First-principles data

Bi$_2$PbTe$_4$ (R3m, rhombohedral), two-dimensional (2D) nanosheet, 1-layer-thick film by rev-vdW-DF2 => energy of formation -0.18 eV/atom